Calculated properties

When the neutral oxygen vacancy (V_{O}) in ScTiO (No. 129) (24-atom simulation cell) is calculated with v2-sregTM, the density of states within about 0.4 eV of the Fermi energy is 0.815 states/eV per atom. When the neutral silver vacancy (V_{Ag}) in PtAgBi6 (No. 148) (32-atom simulation cell) is calculated with r2SCAN meta-GGA, the density of states within about 0.4 eV of the Fermi energy is 0.493 states/eV per atom. When Cd substituting for Mg (next to 6 Mg, 4 Sr and 2 Zn) in SrMg4Zn (Pmma) (1 in 16) is calculated with r2SCAN+SOC, the density of states within about 0.4 eV of the Fermi energy is 0.447 states/eV per atom. We ran vdW-DF2 on ruthenium replacing iron (Ru_{Fe}) in V2MoFe (No. 225) (1-in-8 replacement) and found that its density of states within about 0.4 eV of the Fermi energy is 0.849 states/eV per atom. We ran r2SCAN meta-GGA on silicon replacing arsenic (Si_{As}) in Ag3AsSe4 (No. 215) (1-in-4 replacement) and found that its density of states within about 0.4 eV of the Fermi energy is 0.419 states/eV per atom. When zirconium replacing vanadium (Zr_{V}) in Ta2VMoC2 (No. 156) (1-in-4 replacement) is calculated with r2SCAN+rVV10 (remark: doubtful: the average over energy may be far from the value at the Fermi level itself, and can even change the other way), the density of states within about 0.4 eV of the Fermi energy is 0.397 states/eV per atom. We ran DFT (PBEsol) on lead replacing calcium (Pb_{Ca}) in CaYSc2Se4 (No. 10) (1-in-4 replacement) and found that its density of states within about 0.4 eV of the Fermi energy is 0.520 states/eV per atom. We ran r2SCAN+D3(BJ) on the neutral zirconium vacancy (V_{Zr}) in Sc2HfZr4Ti (No. 123) (32-atom simulation cell) and found that its density of states within about 0.4 eV of the Fermi energy is 1.380 states/eV per atom. We ran HSE06 hybrid DFT on the neutral tantalum vacancy (V_{Ta}) in TaRuPtPd (No. 47) (32-atom simulation cell) and found that its density of states within about 0.4 eV of the Fermi energy is 0.543 states/eV per atom. When molybdenum replacing tungsten (Mo_{W}) in Zr2W2C3 (No. 166) (1-in-8 replacement) is calculated with DFT (PBEsol), the density of states within about 0.4 eV of the Fermi energy is 0.315 states/eV per atom. We ran r2SCAN meta-GGA on TiMo3Si2C6 (No. 156) and found that its density of states within about 0.4 eV of the Fermi energy is 0.415 states/eV per atom. When a neutral Pt vacancy (11-fold site) in Pt5AlSn (P4/mmm) (28-atom cell) is calculated with HSE12s, the density of states within about 0.4 eV of the Fermi energy is 0.326 states/eV per atom. We ran r2SCAN+SOC on BaCaIr2N2 (P-4m2) and found that its density of states within about 0.4 eV of the Fermi energy is 0.318 states/eV per atom. When indium replacing silicon (In_{Si}) in TaSi2 (No. 153) (1-in-18 replacement) is calculated with TASK, the density of states within about 0.4 eV of the Fermi energy is 0.257 states/eV per atom. When neutral hafnium on the niobium site (Hf_{Nb}) in TiHf2NbC4 (No. 10) (32-atom simulation cell) is calculated with HSE12s, the density of states within about 0.4 eV of the Fermi energy is 0.145 states/eV per atom. We ran HSEsol on Zn25Cd2 (No. 12) (closely spaced impurity pair) and found that its density of states within about 0.4 eV of the Fermi energy is 0.177 states/eV per atom. When nickel replacing cobalt (Ni_{Co}) (3-fold site) in Mn2Co21B6 (No. 225) (1-in-21 replacement) is calculated with r2SCAN meta-GGA, the density of states within about 0.4 eV of the Fermi energy is 0.889 states/eV per atom, the electron spin polarization in an energy window around EF is -52.71 %, the total magnetic moment per cell is 35.72 Bohr magnetons and the maximum site-projected spin moment is 3.615 Bohr magnetons. When neutral copper on the gold site (Cu_{Au}) (next to 3 Bi, 2 Cu and 3 Sn) in Au2Cu2Sn3Bi (No. 156) (32-atom simulation cell) is calculated with r2SCAN meta-GGA, the density of states within about 0.4 eV of the Fermi energy is 0.404 states/eV per atom. When phosphorus replacing nitrogen (P_{N}) in Ti3ZnN (No. 63) (1-in-6 replacement) is calculated with HSE06 hybrid DFT, the density of states within about 0.4 eV of the Fermi energy is 0.419 states/eV per atom. We ran DFT (PBEsol) on ruthenium replacing iron (Ru_{Fe}) in Mn6FeCo (No. 123) (1-in-4 replacement) (remark: doubtful) and found that its density of states within about 0.4 eV of the Fermi energy is 1.187 states/eV per atom, its electron spin polarization in an energy window around EF is 6.84 %, its total magnetic moment per cell is 3.583 Bohr magnetons and its maximum site-projected spin moment is 1.819 Bohr magnetons. When SrCuBi (P4/nmm) is calculated with DFT (PBEsol), the density of states within about 0.4 eV of the Fermi energy is 0.182 states/eV per atom, the GH is 23.42 GPa, the E_Hill is 59.67 GPa, the C11 is 80.13 GPa, the C12 is 24.20 GPa and the C13 is 29.27 GPa. We ran vdW-DF3-opt1 on BaPdSi (P213) and found that its density of states within about 0.4 eV of the Fermi energy is 0.346 states/eV per atom. We ran r2SCAN+SOC on CaYIn6 (No. 123) and found that its density of states within about 0.4 eV of the Fermi energy is 0.438 states/eV per atom. When LaAuSi (P63/mmc) is calculated with HSE12s+SOC, the density of states within about 0.4 eV of the Fermi energy is 0.424 states/eV per atom.